DFT results

CuAu-ordered InGaSb2 / DFT-PBEsol / bulk modulus 47 GPa
InAg2Sb (space group P-6m2) / optB88-vdW / density of states within about 0.2 eV of the Fermi level 0.406 states/eV per atom / mean Fermi velocity 8.496 10⁵ m/s